Calculated properties

We ran r2SCAN ΔSCF on Rh on Ga's site in wurtzite GaN in P63mc (charge +2, atom: Rh with 4 N at 1.92 to 1.95 Å, part of the defect) (remark: such values missed their lab check, which had only other elements) and found that its Rh 3d BE shift due to initial-state effects, relative to the Rh_i defect at q = -1 is 6.32 eV.